atomic F adsorbed on bare Si(100), with buckled dimers (p(2×2)), coverage 0.85 per nm² by HSE06-D3//r2SCAN+rVV10 (remark: the same calculation in r2SCAN+rVV10 missed its lab check) → E_ads (negative for stable adsorption) -5.44 eV, adsorption energy using one-half the total energy of free F2 as the zero -4.66 eV
CH3 adsorbate on W(110) by RPBE//rev-vdW-DF2 (remark: the same calculation in rev-vdW-DF2 missed its lab check) → adsorption energy (negative values indicate binding) -2.09 eV, formation energy relative to CH4(g) and H2(g) 0.28 eV
Al(hfac)(CH3)2 adsorbed on Cu(111), hfac: hexafluoroacetylacetonate by RPBE//rev-vdW-DF2 (remark: the same calculation in rev-vdW-DF2 missed its lab check) → adsorption energy (negative values indicate binding) 0.41 eV, ΔE_form, energy zero set by solid Al and CH4, H2O, HF and H2 gases 11.46 eV
SiH4 on Cl-functionalized α-cristobalite SiO2(101) (4.9 Cl per nm²), non-dissociative adsorption, θ = 0.61 nm⁻² by CCSD(T)-corrected RPA+rSE//r2SCAN+rVV10 (remark: not checked against measurements) → E_ads (negative for stable adsorption) -0.21 eV